a 6-atom Pt cluster on W(110), with half a layer of O in threefold hollows (2×1), lowest heaped or upright form by r2SCAN+rVV10 → d_min(Pt-Pt) in the cluster 2.51 Å, minimum distance to surface O atoms 2.14 Å, Q_Bader of the cluster -1.99 e, cluster-projected net spin moment, Hirshfeld scheme 0.8 μB, metal–support adhesion energy of the whole cluster, with the free cluster held in its adsorbed shape (positive if bound) 16.83 eV